Crystal & Symmetry & Theory & Result \\
\hline
AgS2 & Pa-3 & r²SCAN+SOC & average DOS within approximately ±0.4 eV of the Fermi level 0.457 states/eV per atom \\
Sr$_{3}$CaRuN$_{4}$ & P1 & hybrid DFT (HSE06) & enthalpy of formation -0.4 eV atom⁻¹ \\
TiAlSi & P3$_{2}$12 & N12 & average DOS within approximately ±0.2 eV of the Fermi level 0.840 states/eV per atom \\
RbHCl$_{2}$ & I4/mcm & DFT-LDA & bulk modulus B$_{0}$ 20 GPa \\